When wurtzite AlN with 8.33% Ca and 8.33% Hf on the cation sublattice ((0001) growth plane, -1% biaxial strain, disorder represented by a single quasi-random Al40Ca4Hf4N48 supercell) is calculated with r2SCAN+rVV10, the average effective coordination number of Al is 3.9, the average bond distance of Al to its bonded neighbors is 1.893 Å, the average effective coordination number of Ca is 4.0, the average bond distance of Ca to its bonded neighbors is 2.239 Å, the average effective coordination number of Hf is 4.1 and the average bond distance of Hf to its bonded neighbors is 2.044 Å.
When the reaction SiClI3* → SiI3* + Cl* on Si-terminated tetragonal MoSi2(112) is calculated with harmonic transition-state theory on rev-vdW-DF2 (remark: this method missed its lab check on barriers; the barrier may be far too high, as the path may not begin at the reactant's lowest pose; DFT didn't follow the whole path; an earlier saddle may be higher), the log10 kb (s⁻¹ per site, unit coverages) at 300 °C is 2.3 and the common logarithm of the reaction probability per molecule striking the surface from the gas at 300 °C is 0.0.
We ran DFT (r2SCAN) on La_i at the Lomer dislocation in Si (space group Fd-3m) (Burgers vector 1/2⟨110⟩, line along ⟨110⟩, glide plane (001), core structure: 5/7 ring, one defect per 15.4 Å of line) (remark: not checked against measurements; the crystal between the cell's cores is strongly sheared) and found that its charge transition level ε(+1/0) at the dislocation core, relative to the bulk VBM is 0.42 eV, its ε(+1/0) − E_VBM in the bulk is 0.43 eV and its ε(0/-1) − E_VBM in the bulk is 0.70 eV.
We ran ωB97M-V//ωB97X-D3(BJ) on the unimolecular gas-phase decomposition of In(NH2) to In + NH2 (remark: not checked against measurements) and found that its bond strength (BDE, 0 K) is 3.04 eV.
We ran r2SCAN+rVV10 on the reaction Zn (adatom) + In (top layer) → Zn (top layer) + In (adatom) (an adatom's exchange into the top layer) on clean (110)-oriented InAs surface (slab model with a 1.57 nm² lateral cell) (remark: not checked against measurements) and found that its reaction energy is -0.33 eV.
We ran CCSD(T)//ωB97X-D3(BJ) on the gas-phase reaction between AlF3 and SiCl2 yielding the insertion product Al(SiCl2F)F2 and found that its reaction enthalpy ΔHr (298 K) is -102.7 kJ/mol.
When the gas-phase reaction AsPhCl2 → AsCl2 + Ph is calculated with a collision-limit estimate on ωB97M(2)//PBE0-D3(BJ) (remark: not checked against measurements), the upper bound on log10(k∞/s⁻¹) at 200 °C is -15.1, the upper bound on log10(k∞/s⁻¹) at 300 °C is -9.1 and the upper bound on log10(k∞/s⁻¹) at 400 °C is -4.9.
When the band of the O-H stretch of weakly hydrogen-bonded OH bonded to two Al and Mo (one mode per cell) at the reacting site after the step O-H* + O-MoF5* → (O)2MoF4* + HF (earlier: MoF6 binds at O-H and loses F as HF) on (0001)-oriented α-Al2O3 with a hydroxylated surface (15.3 bridging OH sites/nm²) (computational cell 1.4 nm² in area) is calculated with DFT-PBEsol (remark: not checked against measurements; the product may have lower forms; rough, from few k-points), the in-plane IR intensity per cell (x + y) is 420 km/mol.
When the ligand transfer F* + AlCl(CH3)2 → CH3* + AlFCl(CH3), which hands CH3 to a top La atom (originally bonded to 9 F) on LaF3(0001) facet (periodic surface cell, 1.33 nm² in area) is calculated with transition-state theory on r2SCAN+rVV10 (remark: this method missed its lab check on barriers; a higher saddle may lie on the way; a lower path may exist; the products lie above the transition state), the log10 of the unimolecular rate constant in s⁻¹ at 150 °C, adsorbed state to transition state is -14.0, the log10 of the unimolecular rate constant in s⁻¹ at 250 °C, adsorbed state to transition state is -9.0 and the log10 of the unimolecular rate constant in s⁻¹ at 350 °C, adsorbed state to transition state is -5.6.
We ran DFT (r2SCAN) on an In atom (bonded to 5 O; 3.93 Å from the defect) at an O vacancy (charge +2; the missing O was bonded to 1 In, 1 Ga and 2 Zn; nearest metals Ga at 2.2 Å, In at 2.4 Å, Zn at 2.7 Å, Zn at 2.9 Å and Ga at 3.3 Å) in a-InGaZnO4 obtained at a quenching rate of 270 K ps⁻¹ (remark: not checked against measurements; a learned potential made the glass; without the cell's charged background, about 0.2 eV higher per unit of positive charge; with the core hole its sign may differ) and found that its initial-state contribution to the In 1s binding energy shift from the average over In atoms in the defect-free film is -0.23 eV and its initial-state chemical shift of the In 1s XPS binding energy from the same atom's defect-free value is 0.11 eV.
We ran r2SCAN + one-dimensional multiphonon theory with HSE06 coupling on Nb on Hf's site next to a vacancy of O in monoclinic HfO2 (space group P21/c) (on the O site with 4 Hf neighbours at a mean 2.20 Å, net spin 0 μB at charge +1 and 1 μB at charge 0) (remark: other routes probably dominate; such values missed their lab check badly, and real capture can be far faster) and found that its electron capture cross-section σn at 300 K via direct multiphonon emission, defect charge q = +1 before capture is 1.1e-14 cm².
We ran harmonic transition-state theory on rev-vdW-DF2 on the elementary step NH3(ads) + Cl(ads) → NH2(ads) + HCl(ads) on θ-CuAl2(001) with Al termination (remark: this method missed its lab check on barriers; a lower minimum lies just before the saddle) and found that its lg(kf/s⁻¹) at 200 °C, site-normalised, unit coverages is -3.7, its lg(kf/s⁻¹) at 300 °C, site-normalised, unit coverages is -0.9 and its lg(kf/s⁻¹) at 400 °C, site-normalised, unit coverages is 1.1.
We ran rev-vdW-DF2//r2SCAN+rVV10 on the reaction GeH3* → GeH2* + H* (decomposition of an adsorbed fragment; the group's H moves to a surface Si atom that is three or more bonds from its site, and its Ge atom bonds to a surface Ge atom that is two bonds from its site) at the two atoms of one dimer (Si-GeH3 and Si-H) on otherwise clean Si(001)-2×1 with one Ge atom occupying the closest equivalent top site that is not bonded to the site (slab model with a 2.36 nm² lateral cell) (remark: not checked against measurements; a bare dimer is flat rather than buckled in some state) and found that its reaction energy is -0.23 eV and its reaction energy to the product, at the best site found is -0.94 eV.
When ZrO2 in the tetragonal P42/nmc phase (in-plane cell vectors of the polar phase's (001) plane scaled by -3% biaxial strain, own orientation of lowest energy) is calculated with HSE06 on r2SCAN+rVV10 geometries (remark: the same calculation in r2SCAN+rVV10 missed its lab check), the energy relative to the polar o-phase (Pca2_1) film is -6.6 meV per formula unit.
We ran DFT (r2SCAN) on the Σ3 (55-7)/(-1-13)[1-10] asymmetric tilt grain boundary in rock-salt MgO (remark: from thin grains and few k-points, so it can be tenths of an eV off; the two grains' band edges are offset, which narrows the gap) and found that its computed band gap is 3.52 eV.
When Bi-substituted TiO2 in the brookite phase (2 Bi replacing Ti, 1 O vacancy, 8-f.u. cell) (lowest-energy configuration found, zero stress) is calculated with r2SCAN+rVV10 (remark: this method missed its lab check; the brookite cell is partly reconstructed; these methods wrongly put other TiO2 phases below rutile; the brookite cell's phonons weren't tested), the E − E_rutile is -81.2 meV per formula unit.